DFT results

When the (11-20) surface of TlCdInBr6 (space group P312) (14.0 Å film) is calculated with r²SCAN, the surface energy is 0.14 J/m².
When FeCo4Al3(110) (space group P4/mmm, no. 123) (d_slab = 4.0 Å) is calculated with PET-OMat-S (machine-learned potential), the surface energy is 2.13 J/m².
We ran optB88-vdW on Ir2Co5(11-20) (space group R-3m, no. 166) (d_slab = 5.2 Å) (remark: doubtful: it includes the strain energy of another functional's geometry) and found that its surface energy is 2.87 J/m².
We ran r2SCAN+SOC on Sc3VRu4(110) (space group P4/mmm, no. 123) (d_slab = 4.4 Å) (remark: doubtful: it includes the strain energy of another functional's geometry) and found that its surface energy is 2.09 J/m².
When TaNbW4(11-20) (space group P-3m1, no. 164) (d_slab = 4.5 Å) is calculated with r²SCAN, the surface energy is 3.14 J/m².
We ran PBEsol+D3(BJ) on Mg2Ga(10-10) (space group P-62m, no. 189) (d_slab = 9.4 Å) (remark: doubtful: it includes the strain energy of another functional's geometry) and found that its surface energy is 1.07 J/m².
When Ti2Pt3(010) (space group Cmcm, no. 63) (d_slab = 9.5 Å) is calculated with PBEsol, the surface energy is 1.79 J/m².
We ran r2SCAN+SOC on Mg3Au2Ag2(0001) (space group R-3m, no. 166) (d_slab = 6.7 Å) (remark: doubtful: it includes the strain energy of another functional's geometry) and found that its surface energy is 0.96 J/m².
When Fr4OCl2(100) (space group I4/mmm, no. 139) (d_slab = 11.6 Å) is calculated with N12 (remark: doubtful: it includes the strain energy of another functional's geometry), the surface energy is 0.01 J/m².
When the (111) surface of YbPt3 (space group Pm-3m) (9.3 Å film) is calculated with HSE06 (remark: doubtful: it includes the strain energy of another functional's geometry), the surface energy is 1.27 J/m².
When Ni2CuAl(100) (space group I4/mmm, no. 139) (d_slab = 9.3 Å) is calculated with PBEsol, the surface energy is 2.29 J/m².
When MgNbRuAl(110) (space group F-43m, no. 216) (d_slab = 8.8 Å) is calculated with r2SCAN+rVV10 (remark: doubtful: it includes the strain energy of another functional's geometry), the surface energy is 2.23 J/m².
When the (100) surface of PtNi4Cu4 (space group I4/mmm) (15.2 Å film) is calculated with HSE06 (remark: doubtful: it includes the strain energy of another functional's geometry), the surface energy is -0.09 J/m².
We ran r2SCAN+SOC on CaPt2GeSi(100) (space group P4/nmm, no. 129) (d_slab = 6.4 Å) and found that its surface energy is 1.03 J/m².
When Sc4Pt2CuZn(11-20) (space group R-3m, no. 166) (d_slab = 11.5 Å) is calculated with r²SCAN, the surface energy is 1.34 J/m².
When lead hexafluorozirconate(110) (space group Cmme, no. 67) (d_slab = 6.2 Å) is calculated with r2SCAN+rVV10, the surface energy is 0.52 J/m².
When the (001) surface of TiAu2Zn2 (space group Cmcm) (8.6 Å film) is calculated with r²SCAN, the surface energy is 1.33 J/m².
We ran PBEsol on the (010) surface of Rb2ZnGe (space group Cmcm) (7.8 Å film) and found that its surface energy is 0.33 J/m².
We ran r²SCAN on ZrInTe(100) (space group I4/mmm, no. 139) (d_slab = 8.0 Å) and found that its surface energy is 0.97 J/m².
When CoNi4(110) (space group I4/m, no. 87) (d_slab = 3.9 Å) is calculated with r2SCAN+SOC, the surface energy is 2.63 J/m².
We ran PBEsol on TiMo2Ga2(100) (space group P4/mbm, no. 127) (d_slab = 10.0 Å) and found that its surface energy is 2.79 J/m².
We ran mBEEF on ZnWN2(11-20) (space group P63/mmc, no. 194) (d_slab = 7.2 Å) (remark: doubtful: it includes the strain energy of another functional's geometry) and found that its surface energy is 2.49 J/m².
We ran PBEsol on CoCu2Al(11-20) (space group R3m, no. 160) (d_slab = 3.9 Å) and found that its surface energy is 1.88 J/m².
We ran SevenNet-0 (machine-learned potential) on RhPtNiAl3(110) (space group P4mm, no. 99) (d_slab = 6.2 Å) and found that its surface energy is 1.27 J/m².
When SrMg2CrN4(010) (space group Pmn21, no. 31) (d_slab = 11.2 Å) is calculated with PBEsol, the surface energy is 1.09 J/m².
We ran HSE12s+SOC on the (010) surface of NaAuSe2 (space group P21/c) (12.5 Å film) (remark: doubtful: it includes the strain energy of another functional's geometry) and found that its surface energy is 0.72 J/m².
When the (100) surface of Ag2SnSTe2 (space group Cmc21) (6.6 Å film) is calculated with PBEsol, the surface energy is 0.17 J/m².
When the (100) surface of Cd5Se4Te (space group I-4) (19.5 Å film) is calculated with r²SCAN, the surface energy is 0.63 J/m².
We ran PBEsol on Y3AlN(110) (space group Cmcm, no. 63) (d_slab = 6.8 Å) and found that its surface energy is 1.25 J/m².
When AgOF(010) (space group C2/m, no. 12) (d_slab = 4.8 Å) is calculated with HISS (remark: doubtful: it includes the strain energy of another functional's geometry), the surface energy is 0.24 J/m².
When InAl2As3(100) (space group Pmn21, no. 31) (d_slab = 4.1 Å) is calculated with PET-OMAD-S (machine-learned potential), the surface energy is 0.60 J/m².
When the (10-10) surface of Au5Cu (space group P-62m) (8.5 Å film) is calculated with HSE06 (remark: doubtful: it includes the strain energy of another functional's geometry), the surface energy is 1.04 J/m².